gas-phase dissociative ionization e⁻ + ZnMe2(PMe3) → ZnMe2⁺ + PMe3 + 2 e⁻ by r2SCAN-D4//ωB97X-D3(BJ) (remark: not checked against measurements) → thermochemical threshold E_th(0 K) 9.08 eV